Simulation summary

Calculations on N on O's site in delafossite CuScO2 (R-3m) with HSE06 hybrid DFT (remark: further charges may be stable) yield a (0/1-) acceptor level above the valence band of 0.57 eV and a (0/1-) acceptor level below the conduction band of 3.03 eV.
With HSE06 hybrid DFT, we obtain for interstitial Li in La2S3 (#62) a (1+/0) donor level above the valence band of 1.71 eV and a (1+/0) donor level below the conduction band of 0.02 eV.
Calculations on an O dopant on an As site in CuGa2AsS2 (#119) with r²SCAN with HSE06 band edges yield a (1+/1-) transition level above the valence band of 0.51 eV and a (1+/1-) transition level below the conduction band of 0.66 eV.
With r²SCAN+rVV10 with HSE06 band edges, we obtain for Te on Cd's site in wurtzite CdTe (P63mc) a (2+/1+) double donor level above the valence band of 0.10 eV, a (2+/1+) double donor level below the conduction band of 1.51 eV, a (1+/0) donor level above the valence band of 0.41 eV, a (1+/0) donor level below the conduction band of 1.20 eV, a (0/1-) acceptor level above the valence band of 1.37 eV and a (0/1-) acceptor level below the conduction band of 0.25 eV.